Calculated properties

* monoclinic-phase HfO2 (-111), bare, then loaded with HBr at 0.8 per square nanometre, recoil ejection of HfBr from the surface, one trajectory at a recoil energy of 22.89 eV, collective outward-normal kick to HfBr including bridging ligands, 6 Hf-O and 2 Br-Hf surface bonds, Hf 2.03 Å below the highest atom, 1.31 nm² cell, 0 K, departing species defined as the kicked atoms and any ligands hanging on them, excluding any that split off: r²SCAN molecular dynamics rise of the departing fragment (at 116.8 fs) 3.51 Å, rise of the departing fragment (at 142.3 fs) 4.02 Å, rise of the departing fragment (at 169.3 fs) 4.51 Å, rise of the departing fragment (at 200.8 fs) 5.01 Å, rise of the departing fragment (at 233.8 fs) 5.50 Å, rise of the departing fragment (at 269.8 fs) 6.02 Å